G0W0@ωB97X-D3(BJ)//ωB97X-D3(BJ) predicts that gaseous BMe2(O2CH) (name: (formato)dimethylborane) (remark: not checked against measurements) has a binding energy of the occupied level numbered 12 from the HOMO, degenerate sets counted once of 21.5 eV, a binding energy of the occupied level numbered 13 from the HOMO, degenerate sets counted once of 22.1 eV, a binding energy of the occupied level numbered 14 from the HOMO, degenerate sets counted once of 23.1 eV, a binding energy of the occupied level numbered 15 from the HOMO, degenerate sets counted once of 31.5 eV and a binding energy of the occupied level numbered 16 from the HOMO, degenerate sets counted once of 35.3 eV.